Simulation summary

We ran r2SCAN meta-GGA on an O atom (of a hydroxyl; neighbours In at 2.18 Å (which has 4 O), In at 2.32 Å (6 O), In at 2.32 Å (6 O); H at 0.979 Å; 0.98 Å from the defect) at interstitial H (charge -1; as a hydroxyl; nearest metals In at 2.4 Å, In at 2.7 Å, In at 2.8 Å, In at 2.8 Å and Zn at 3.2 Å) in amorphous In-Zn oxide (In:Zn = 5:1) (remark: such values missed their lab check; a learned potential made the glass; it may ionize in a larger cell; metals trap two of the electrons, and in HSE06 such forms are almost never as stable as charge +1; includes a lasting rearrangement of the glass) and found that its ¹⁷O quadrupolar coupling constant C_Q is -5.67 MHz and its quadrupole asymmetry parameter η is 0.29. When the Os_Sn defect in rutile SnO2 (in its lowest form at each charge) is calculated with r2SCAN meta-GGA (remark: the supercell may bias an open shell's anisotropy; not checked against measurements), the biaxial strain coefficient of the formation energy, (001) plane, tensile strain positive, charge state q = 0 is 83 meV/% and the dE_f/dε (uniaxial stress ∥ [100], tensile ε > 0, q = 0) is 17 meV/%. When the band of the Si-O stretch of OH bonded to Si (mixed with the bend of OH bonded to Si; motion of the slab's own bonds; 5 modes per cell) at the reacting site before the step Hf-O-H* + AlMe3 → Hf-O-AlMe2* + CH4 (earlier: HfCl4 binds at O-H and loses Cl as HCl, then H2O replaces the grafted group's Cl with OH, releasing HCl (three times)) on α-cristobalite SiO2(101) surface with 4.9 single silanol groups per nm² (1.6 nm² cell) is calculated with rev-vdW-DF2 (remark: not checked against measurements), the infrared intensity per cell for polarization perpendicular to the surface is 260 km/mol. When extra O atom at an interstitial site near the amorphous HfO2/amorphous InGa3Zn2O8 interface (0.4 Å into the amorphous InGa3Zn2O8 from interface 2, bonded to 1 Ga + 1 Hf + 1 O at charge 0, bonded to 1 Ga + 2 Hf + 1 Zn at charge -2) is calculated with HISS (remark: one site in one model; shallow levels aren't counted), the equilibrium trap charge state with E_F at E_v of a-InGa3Zn2O8 is 0.00 e and the equilibrium charge state at E_F = E_C in a-InGa3Zn2O8 is -2 e. We ran TASK on an In dangling bond (backed by two P and one O) with Si in place of the In near the interface of HfO2 on In-terminated InP(001) (1.0 Å into the InP from interface 2, the lower cation-terminated (001) face of InP against HfO2) (remark: one site in one model; the same calculation in HSE06 missed its lab check) and found that its E(+2/0) − E_V, with E_V of InP is 1.59 eV. We ran LAK on r2SCAN geometries on an In atom (bonded to 6 O; 2.34 Å from the defect) at an O vacancy (charge +2; the missing O was bonded to 2 In and 2 Zn; nearest metals Zn at 1.8 Å, In at 2.3 Å, In at 2.3 Å, Zn at 2.8 Å and Ga at 3.3 Å) in a-InGaZnO (In:Ga:Zn = 1:1:2) (remark: such values missed their lab check, which had only other elements; a learned potential made the glass) and found that its ¹¹⁵In NQCC (C_Q) is -246 MHz. We ran r2SCAN on HSE06 geometries on F on O's site next to Nb on Zr's site in monoclinic ZrO2 (space group P21/c) (charge 0, spin 1, on the O site with 3 Zr at a mean 2.09 Å, about C1 symmetry, nucleus: F with 2 Zr at 2.15 to 2.26 Å and 1 Nb at 2.22 Å, part of the defect, 2.22 Å from the atom with the most spin) and found that its net unpaired spin inside the atomic Voronoi polyhedron is 0.056 electrons. We ran HSE06 on r2SCAN geometries on an O atom (bonded to 3 In and 1 Zn; 3.47 Å from the defect) at an O vacancy (charge +2; the missing O was bonded to 2 In and 1 Zn; nearest metals Zn at 1.5 Å, In at 2.1 Å, Zn at 2.7 Å, In at 2.9 Å and Zn at 3.1 Å) in a-InZnO (In:Zn = 2:1) (remark: such values missed their lab check; a learned potential made the glass; the sign means little, as η is near 1) and found that its ¹⁷O quadrupolar coupling constant C_Q is 2.74 MHz. When near-interfacial V_O in an amorphous Y2O3/SiO2 bilayer, both layers amorphous (0.2 Å into the amorphous SiO2 from interface 1, at a site bonded to 2 Si + 1 Y) is calculated with TASK (remark: one site in one model; not converged with the cell's size; the same calculation in HSE06 missed its lab check), the (+2/0) charge transition level above the VBM of amorphous Y2O3 is 0.78 eV. When the reaction C2* → 2 C* on Al/Co-terminated CoAl(110) precovered with 14.3 Al per nm² (0.91 nm² cell) is calculated with harmonic transition-state theory on RPBE//rev-vdW-DF2 (remark: an adsorbed state may be short-lived; the barrier may be too high, as the path starts above the reactants' lowest state; the surface itself rearranges), the decadic logarithm of the forward rate coefficient in s⁻¹ at 200 °C is 1.8, the decadic logarithm of the forward rate coefficient in s⁻¹ at 300 °C is 3.7 and the decadic logarithm of the forward rate coefficient in s⁻¹ at 400 °C is 5.1. We ran HISS on Pb on Zn's site in zinc-blende ZnS (space group F-43m) (net spin 1 μB at charge +1 and 0 μB at charge 0) (remark: such values missed their lab check) and found that its spectral width of the emission at T = 0 K (e⁻ capture, initial q = +1) is 0.33 eV and its photoluminescence linewidth at 0 K for recombination of a valence-band hole with the defect in charge state 0 is 0.28 eV. We ran PBEsol ΔSCF on r2SCAN geometries on the Va_Zr-H_i complex in ZrSiO4 (space group I41/amd, No. 141) (charge -1, atom: Zr with 7 O at 1.98 to 2.24 Å, 3.6 Å from the defect) (remark: such values missed their lab check, which had only other elements) and found that its ΔE_B(Zr 3d) relative to the perfect crystal is -0.44 eV.